Task: estimate the mBEEF result for tetragonal gadolinium ditelluride (GdTe2) in P4/nmm (uniaxial [001] strain of +1%).
Answer: net spin moment 2.3 Bohr magnetons per atom

Task: estimate the AM05 result for trigonal InNiGaF6 in P312.
Answer: net spin moment 0.2 Bohr magnetons per atom

Q: What does HSE06 hybrid DFT give for orthorhombic Mn3Au5 in Cmmm (under 6 GPa pressure)?
A: The net spin moment is 1.7 Bohr magnetons per atom.

Task: estimate the HSE12 result for triclinic FeCo3Pd in P-1 (ordering with P-1 symmetry, 75% of pairs unlike).
Answer: net spin moment 1.9 Bohr magnetons per atom

Q: What does optPBE-vdW give for rhombohedral Pd3Co2AgIn2 in R3m?
A: The net spin moment is 0.4 Bohr magnetons per atom.

Task: estimate the DFT (PBEsol) result for Mn2Ru4SiGe in P4/mmm (on the lattice of Mn2Co4SiGe).
Answer: net spin moment 0.7 Bohr magnetons per atom

Q: What does DFT (PBEsol) give for hexagonal LaFe2Pb in P63/mmc?
A: The net spin moment is 0.8 Bohr magnetons per atom.

Task: estimate the HSE06 hybrid DFT result for Cu2MoBr6 in R-3.
Answer: net spin moment 0.2 Bohr magnetons per atom